DFT results

Bromine on the sulfur site (Br_S) (site 1 of 2) in AsS2SeSn4 (#10) (1/8 substitution) was studied in HSE06, where its energy of substitution equals -0.17 eV.
Te substituting for Se in Pd5InSe (P4/mmm) (1 in 4) was studied in r²SCAN+SOC (remark: doubtful: it includes the strain energy of another functional's geometry), where its energy of substitution equals -0.12 eV.
Within LDA, Bi substituting for Pb (site 3 of 3) in Pb3Sn2S4Se (C2) (1 in 15) (remark: doubtful: it includes the strain energy of another functional's geometry) is found to have an energy of substitution of 1.00 eV.
Within PBEsol, antimony on the tellurium site (Sb_Te) (next to 4 Hg) in CdHg4Te5 (#82) (1/15 substitution) is found to have an energy of substitution of 0.88 eV.
Silver on the ruthenium site (Ag_Ru) in C2CaRhRu (#119) (1/5 substitution) was studied in r²SCAN-L (remark: doubtful: it includes the strain energy of another functional's geometry), where its energy of substitution equals 2.20 eV.
Within AM05, Bi substituting for As (next to 4 Ga) in Ga4BAs5 (I-4) (1 in 15) (remark: doubtful: it includes the strain energy of another functional's geometry) is found to have an energy of substitution of 1.40 eV.
Within r2SCAN, iridium on the platinum site (Ir_Pt) in Al4Pt3Rh (#146) (1/12 substitution) is found to have an energy of substitution of 0.55 eV.
Within rev-vdW-DF2, cobalt on the arsenic site (Co_As) (6-fold site) in α-As2Te3 (#12) (1/12 substitution) is found to have an energy of substitution of -0.15 eV.
Ni substituting for Ir in IrAs3 (Im-3) (1 in 8) was studied in PBEsol, where its energy of substitution equals 1.27 eV.
Within r²SCAN+SOC, molybdenum on the tantalum site (Mo_Ta) (next to 3 Ge, 5 Si, 2 Ta and 2 Ti) in Ge3Si5Ta2Ti6 (#6) (1/4 substitution) (remark: doubtful: it includes the strain energy of another functional's geometry) is found to have an energy of substitution of 0.42 eV.
Within r2SCAN, Cd substituting for Sb (5-fold site) in Sr2Ir4SnSb3 (C222) (1 in 9) is found to have an energy of substitution of 1.51 eV.
Within r²SCAN+D3(BJ), hydrogen on the oxygen site (H_O) in cubic perovskite O3SiSr (1/24 substitution) is found to have an energy of substitution of 5.98 eV.
Within r²SCAN+SOC, lutetium on the lanthanum site (Lu_La) in B4Co4La (#86) (1/4 substitution) (remark: doubtful: it includes the strain energy of another functional's geometry) is found to have an energy of substitution of -0.68 eV.
Within PET-OMat-S+D3(BJ) (machine-learned potential), antimony on the selenium site (Sb_Se) (next to 3 Hf) in Hf2S4Se2Zr (#156) (1/8 substitution) is found to have an energy of substitution of 2.51 eV.
Silver on the lithium site (Ag_Li) (next to 4 Li and 4 Ni) in InLi2Ni (#216) (1/16 substitution) was studied in r2SCAN, where its energy of substitution equals 0.13 eV.
Silver on the copper site (Ag_Cu) (site 1 of 2) in Cu6NiZn (#123) (1/24 substitution) was studied in r²SCAN+rVV10+SOC (remark: doubtful: it includes the strain energy of another functional's geometry), where its energy of substitution equals 0.57 eV.